Calculations on the (100) face of RaPo3 in P4/mbm, #127 (12.3 Å thick film) with HSE yield a theoretical band gap E_g of 1.16 eV.